Ag2HgGeSe4 (I-4), (100) surface; r²SCAN+rVV10; γ_surf: 0.43 J m-2
(111)-oriented Zr2ZnGa2 surface (P4/mbm, tetragonal); r2SCAN; γ_surf: 1.82 J m-2
Bi3AsTe6 (P21/m, monoclinic); HSE06+D3; computed min. direct gap: 0.73 eV; computed energy gap including spin-orbit interaction: 0.33 eV; volumetric mass density: 7.63 g/cm^3; E_hull (compound itself excluded from the hull): 79 meV/atom
ScPt2Si (Pnma, orthorhombic); r2SCAN; volume: 16.0 Å3/atom
antiperovskite Tb3AlC; r²SCAN+rVV10; bulk elastic modulus: 83 GPa
Be16InGe15As32 (P-4, tetragonal); r²SCANh; E_form: -0.25 eV atom⁻¹
rubidium metaarsenite (RbAsO2) (Pbcm, orthorhombic); G0W0 from r²SCAN (with r²SCAN's spin-orbit coupling added); computed direct QP gap (G₀W₀+SOC): 6.46 eV; computed G₀W₀+SOC gap difference Eg(direct) − Eg(fundamental): 0.02 eV
LaTa(PO4)2(SO4) (Cc, monoclinic); HSE06; volume: 15.8 Å3/atom
(10-14)-oriented Sr7ZnAl12O24Se2 surface (R3m, rhombohedral); r2SCAN; γ_surf: 1.32 J m-2
3R-Lu2CCl2; r²SCAN+rVV10; bulk elastic modulus: 46 GPa
CaCu3Ti4O12 (Im-3); r2SCAN; total magnetic moment per atom: 0.00 μB per atom
Fe13Pb3 (Pm-3m, cubic); r2SCAN; total magnetic moment per atom: 2.19 μB per atom